DFT results

| compound | case | theory | remark | result |
|---|---|---|---|---|
| gaseous Al(nPr)Cl2 | name: dichloro(propyl)aluminium | ωB97M-V without VV10//ωB97X-D3(BJ) | - | electric dipole moment 2.50 D |
| gaseous SF4Br | name: bromotetrafluorosulfur | ωB97M-V without VV10//ωB97X-D3(BJ) | a species has a lower, rearranged form | electric dipole moment 0.96 D |
| gaseous CrO2Me2 | - | PBE0-D3(BJ) | - | molecular dipole moment 3.08 D; orbital energy of the HOMO -8.99 eV; theoretical E_LUMO − E_HOMO 5.55 eV; zero point energy 205.1 kJ/mol; standard molar entropy S°_m(298 K) 345 J/(mol K); strongest IR band position (harmonic) 1142 1/cm |
| gaseous Si(SiH3)F3 | - | PBE0-D3(BJ) | - | molecular dipole moment 2.15 D; orbital energy of the HOMO -9.40 eV; theoretical E_LUMO − E_HOMO 8.98 eV; zero point energy 89.8 kJ/mol; standard molar entropy S°_m(298 K) 339 J/(mol K); strongest IR band position (harmonic) 958 1/cm |
| pair of neutral H and S atoms in vacuum | lowest state found, positive when the dipole vector (− to +) points toward S | scalar-relativistic r²SCAN | - | electric dipole moment at an internuclear distance of 0.05 Å -0.21 D; electric dipole moment at an internuclear distance of 0.07 Å -0.36 D; electric dipole moment at an internuclear distance of 0.1 Å -0.53 D; electric dipole moment at an internuclear distance of 0.125 Å -0.60 D; electric dipole moment at an internuclear distance of 0.15 Å -0.62 D; electric dipole moment at an internuclear distance of 0.2 Å -0.56 D |
| pair of neutral Al and Br atoms in vacuum | lowest state found, positive when the dipole vector (− to +) points toward Br | scalar-relativistic r²SCAN | - | electric dipole moment at an internuclear distance of 0.2 Å -0.21 D; electric dipole moment at an internuclear distance of 0.25 Å 0.30 D; electric dipole moment at an internuclear distance of 0.3 Å -0.99 D; electric dipole moment at an internuclear distance of 0.35 Å 1.00 D; electric dipole moment at an internuclear distance of 0.4 Å 1.20 D; electric dipole moment at an internuclear distance of 0.45 Å 2.98 D |
| gaseous SbCl2(OtBu) | - | PBE0-D3(BJ) | - | molecular dipole moment 2.04 D; orbital energy of the HOMO -8.17 eV; theoretical E_LUMO − E_HOMO 6.73 eV; zero point energy 336.3 kJ/mol; standard molar entropy S°_m(298 K) 449 J/(mol K); strongest IR band position (harmonic) 972 1/cm |
| gaseous Mo(SiH2Cl)Cl3 | - | ωB97X-D3(BJ) | - | electric dipole moment 1.39 D |
| gaseous WO(SiClF2)Cl3 | - | ωB97X-D3(BJ) | - | electric dipole moment 1.55 D |
| gaseous [Lu(NMe2)3]2 | - | PBE0-D3(BJ) | - | molecular dipole moment 0.61 D; orbital energy of the HOMO -5.47 eV; theoretical E_LUMO − E_HOMO 4.73 eV; zero point energy 1274.3 kJ/mol; standard molar entropy S°_m(298 K) 876 J/(mol K); strongest IR band position (harmonic) 2941 1/cm |
| pair of neutral Ru and Ir atoms in vacuum | lowest state found, positive when the dipole vector (− to +) points toward Ir | scalar-relativistic r²SCAN | - | electric dipole moment at an internuclear distance of 0.4 Å -5.29 D; electric dipole moment at an internuclear distance of 0.45 Å 0.35 D; electric dipole moment at an internuclear distance of 0.5 Å -1.73 D; electric dipole moment at an internuclear distance of 0.6 Å 1.22 D; electric dipole moment at an internuclear distance of 0.7 Å 0.61 D; electric dipole moment at an internuclear distance of 0.8 Å -1.38 D |
| gaseous Se(iPr)Cl | - | PBE0-D3(BJ) | - | molecular dipole moment 2.50 D; orbital energy of the HOMO -6.44 eV; theoretical E_LUMO − E_HOMO 4.58 eV; zero point energy 250.0 kJ/mol; standard molar entropy S°_m(298 K) 355 J/(mol K); strongest IR band position (harmonic) 3047 1/cm |
| gaseous Ga(NH3)Cl3 | from the crystal with space group Pbca, 8 formula units per primitive cell, hypothetical packing copied from the Al analogue | rev-vdW-DF2 | a free molecule has an imaginary mode | electric dipole moment 6.07 D; average Ga–Cl bond length 2.160 Å; average Ga–N bond length 2.079 Å |
| gaseous YH(OEt)2 | name: diethoxohydridoyttrium | ωB97M-V without VV10//ωB97X-D3(BJ) | - | electric dipole moment 2.86 D |
| gaseous Al(HCOO)(CH3)2 | - | ωB97X-D3(BJ) | - | electric dipole moment 1.08 D |
| pair of neutral C and Ba atoms in vacuum | lowest state found, positive when the dipole vector (− to +) points toward Ba | scalar-relativistic r²SCAN | - | electric dipole moment at an internuclear distance of 0.15 Å 2.92 D; electric dipole moment at an internuclear distance of 0.2 Å 2.74 D; electric dipole moment at an internuclear distance of 0.25 Å 2.44 D; electric dipole moment at an internuclear distance of 0.3 Å 5.21 D; electric dipole moment at an internuclear distance of 0.35 Å 4.76 D; electric dipole moment at an internuclear distance of 0.4 Å 4.33 D |
| gaseous Hf(OiPr) | name: isopropoxohafnium | ωB97M-V without VV10//ωB97X-D3(BJ) | - | electric dipole moment 1.26 D |
| gaseous ScCp2(NEt2) | - | PBE0-D3(BJ) | - | molecular dipole moment 0.51 D; orbital energy of the HOMO -5.60 eV; theoretical E_LUMO − E_HOMO 4.40 eV; zero point energy 809.0 kJ/mol; standard molar entropy S°_m(298 K) 532 J/(mol K); strongest IR band position (harmonic) 802 1/cm |
| an isolated pair of neutral Ne and Ba atoms | lowest electronic state found, positive if the Ba end is positive | scalar-relativistic r²SCAN | - | electric dipole moment at an internuclear distance of 2 Å -0.99 D; electric dipole moment at an internuclear distance of 2.2 Å -1.17 D; electric dipole moment at an internuclear distance of 2.4 Å -1.31 D; electric dipole moment at an internuclear distance of 2.6 Å -1.39 D; electric dipole moment at an internuclear distance of 2.8 Å -1.39 D; electric dipole moment at an internuclear distance of 3 Å -1.31 D |
| gaseous Ir(SiH2Cl)Cl2(CO)2 | - | ωB97X-D3(BJ) | - | electric dipole moment 3.82 D |
| gaseous PbF2 | - | PBE0-D3(BJ) | - | molecular dipole moment 4.92 D; orbital energy of the HOMO -9.09 eV; theoretical E_LUMO − E_HOMO 6.26 eV; zero point energy 7.4 kJ/mol; standard molar entropy S°_m(298 K) 292 J/(mol K); strongest IR band position (harmonic) 524 1/cm |
| pair of neutral Li and Ar atoms in vacuum | lowest state found, positive when the dipole vector (− to +) points toward Ar | scalar-relativistic r²SCAN | - | electric dipole moment at an internuclear distance of 0.05 Å 1.26 D; electric dipole moment at an internuclear distance of 0.07 Å 1.89 D; electric dipole moment at an internuclear distance of 0.1 Å 2.20 D; electric dipole moment at an internuclear distance of 0.125 Å 2.18 D; electric dipole moment at an internuclear distance of 0.15 Å 2.38 D; electric dipole moment at an internuclear distance of 0.2 Å 2.59 D |
| pair of neutral K and Lu atoms in vacuum | lowest state found, positive when the dipole vector (− to +) points toward Lu | scalar-relativistic r²SCAN | - | electric dipole moment at an internuclear distance of 0.7 Å -2.21 D; electric dipole moment at an internuclear distance of 0.8 Å -1.01 D; electric dipole moment at an internuclear distance of 0.9 Å 0.12 D; electric dipole moment at an internuclear distance of 1 Å -0.89 D; electric dipole moment at an internuclear distance of 1.1 Å -0.37 D; electric dipole moment at an internuclear distance of 1.2 Å 0.04 D |
| gaseous [Hf(SH)4]2 | - | PBE0-D3(BJ) | - | molecular dipole moment 2.33 D; orbital energy of the HOMO -7.50 eV; theoretical E_LUMO − E_HOMO 4.67 eV; zero point energy 195.5 kJ/mol; standard molar entropy S°_m(298 K) 656 J/(mol K); strongest IR band position (harmonic) 326 1/cm |